DFT results

Crystal & Symmetry & System & Theory & Remark & Result \\
\hline
Y$_3$LaO$_6$ & P3m1 & - & DFT-r2SCAN & doubtful: it includes the strain energy of another functional's geometry & formation energy from the elements -3.83 eV per atom \\
ordered GaP$_{0.75}$As$_{0.25}$ & R$\bar{3}$m & - & DFT-PBEsol & - & volume 17.0 A^3/atom \\
HfPt & P4/mmm & - & DFT-r2SCAN & - & mean density of states in a window of roughly ±0.4 eV centred on E$_F$ 0.820 states/eV per atom \\
VO$_2$ (vanadium dioxide) & I4/mmm & - & DFT-PBEsol & - & total magnetic moment per atom 0.32 μB/atom \\
ordered NaBr$_{0.75}$Cl$_{0.25}$ & Pm$\bar{3}$m & - & DFT-PBEsol & - & electron band mass 0.32 mₑ \\
Sn$_2$PbC$_3$ & P3m1 & -3% [0001] uniaxial strain, lateral dimensions fixed & GW (G0W0@PBE) & - & calculated band-gap energy 0.42 eV \\
CdGa2As2 & Cmmm & - & PBE+D3(BJ) & - & volume 20.5 A^3/atom \\
ordered Ni$_2$In$_{0.5}$Ga$_{0.5}$ & P$\bar{6}$m2 & - & DFT (LDA) & - & formation energy from the elements -0.18 eV per atom \\
Pt$_2$BaS$_3$ & P4$_1$2$_1$2 & (001) in-plane biaxial strain of -1.6% & DFT-PBE & - & ΔE vs. the undeformed cell 3.817 meV per atom; mean in-plane stress (negative in compression) -1.479 GPa \\
GaIn$_2$P$_2$As & I$\bar{4}$m2 & - & PBE0@PBE & - & calculated band-gap energy 1.73 eV \\
SrH4O3 & Pmc21 & -0.8% biaxial strain in the (100) plane & PBE+D3(BJ) & - & volume 9.2 A^3/atom \\
HfSi5N8 & I-4 & - & GLLB-SC & - & calculated smallest valence-to-conduction band gap at the same k-point 5.649 eV \\
Al$_3$Ga$_4$As$_7$ & Cm & Cm-type order, 48% pairs of dissimilar atoms & DFT-PBEsol & - & calculated band-gap energy 1.00 eV \\
Ge7C & P-43m & +1.5% biaxial strain in the (001) plane & DFT-PBEsol & - & crystallographic density D$_x$ 5.356 g/cc; average nearest-neighbor distance 2.241 Å; minimum first-shell distance around C 2.117 Å; largest C–ligand distance in the first coordination shell 2.117 Å; strain component in the direction normal to (001) -1.282 % \\
BiHg$_2$Br & R3m & keeping the Hg$_2$BiCl lattice & DFT-PBE & - & average nearest-neighbor distance 2.905 Å; average Br-site bond length (4 nearest neighbors) 3.124 Å \\
PbCl2-type barium bromide & - & - & PET-OMat-S+D3(BJ) (machine-learned potential) & - & min. optical phonon freq. at Γ (imag. as negative) 28.49 cm⁻¹ \\